First-principles data

K2CaSe2 in P-3m1, no. 164; r2SCAN+rVV10; density: 2.98 g/cm³; energy above competing phases: 150 meV/atom; cohesive energy: 3.45 eV/atom
KMgInSb2 in Cmme, no. 67; r2SCAN+rVV10; density: 4.33 g/cm³; cohesive energy: 2.68 eV/atom
Ra2BiCoO6 in Cm, no. 8; r2SCAN+U; density: 8.66 g/cm³; energy above competing phases: 36 meV/atom; states at Fermi level: 0.10 per eV per atom
ZnCN2 in R-3m, no. 166; GGA-PBE; density: 3.98 g/cm³; energy above competing phases: 94 meV/atom; cohesive energy: 4.84 eV/atom
CaLuPd6Ge in R3m, no. 160; r²SCAN; density: 9.65 g/cm³; energy above competing phases: 44 meV/atom; cohesive energy: 4.63 eV/atom; states at Fermi level: 0.24 per eV per atom
NaY2NbO6 in P21/c, no. 14; r²SCAN; density: 5.10 g/cm³; energy above competing phases: 41 meV/atom; cohesive energy: 6.57 eV/atom
Hf2Co7 in Fmmm, no. 69; r²SCAN; density: 11.05 g/cm³; energy above competing phases: 23 meV/atom; cohesive energy: 5.29 eV/atom; states at Fermi level: 0.92 per eV per atom
Li2AgB2 in R-3m, no. 166; r²SCAN; density: 4.04 g/cm³; cohesive energy: 3.85 eV/atom; states at Fermi level: 0.177 per eV per atom
La4O4Se3 in Amm2; GGA-PBE; density: 6.06 g/cm³; energy above competing phases: -37 meV/atom; cohesive energy: 6.24 eV/atom; vs experimental value: density 6.19 g/cm³ (single crystal, directly measured density)
TlCu2Br3 in Cmcm; r2SCAN+rVV10; density: 6.08 g/cm³; cohesive energy: 3.04 eV/atom
LiMgAuSn in F-43m, no. 216; r²SCAN; density: 7.71 g/cm³; cohesive energy: 2.82 eV/atom; states at Fermi level: 0.164 per eV per atom
AcCuS2 in Pnma, no. 62; r²SCAN; density: 6.55 g/cm³; energy above competing phases: -32 meV/atom; cohesive energy: 5.04 eV/atom
MoB3 in R-3m, no. 166; r²SCAN; density: 5.83 g/cm³; energy above competing phases: 2 meV/atom; cohesive energy: 6.39 eV/atom; states at Fermi level: 0.11 per eV per atom
K2HgTe2 in Ibam; r²SCAN; density: 4.57 g/cm³; energy above competing phases: -44 meV/atom; cohesive energy: 2.25 eV/atom
Rb2PdICl5 in I4mm, no. 107; r2SCAN+rVV10; density: 3.81 g/cm³; energy above competing phases: 28 meV/atom; cohesive energy: 2.94 eV/atom
cubic Laves phase PrOs2; GGA-PBE; density: 14.97 g/cm³; energy above competing phases: 28 meV/atom; states at Fermi level: 1.30 per eV per atom
Rb2TeI4Cl2 in I4/mmm, no. 139; r²SCAN; density: 3.99 g/cm³; energy above competing phases: 21 meV/atom; cohesive energy: 2.34 eV/atom
Ba2VWO6 in Fm-3m, no. 225; r2SCAN+U; density: 7.65 g/cm³
BiBeCl5 in P21/c; r2SCAN+rVV10; density: 3.71 g/cm³; energy above competing phases: 58 meV/atom; cohesive energy: 3.23 eV/atom
Gd6WO12 in R-3, no. 148; r²SCAN; density: 8.18 g/cm³; cohesive energy: 7.00 eV/atom
Rb7Pd6PtF21 in R-3, no. 148; r²SCAN; density: 5.43 g/cm³; energy above competing phases: 46 meV/atom; cohesive energy: 3.64 eV/atom
RhRuTcO6 in P42nm, no. 102; r²SCAN; density: 6.91 g/cm³; energy above competing phases: -11 meV/atom; cohesive energy: 5.20 eV/atom; states at Fermi level: 0.32 per eV per atom
Ti6PdSb2 in P-62m; r²SCAN; density: 6.52 g/cm³; energy above competing phases: 41 meV/atom; cohesive energy: 4.62 eV/atom; states at Fermi level: 0.78 per eV per atom
Li4BN2(N3) in P4/mmm, no. 123; r2SCAN+rVV10; density: 1.48 g/cm³; energy above competing phases: 60 meV/atom; cohesive energy: 4.31 eV/atom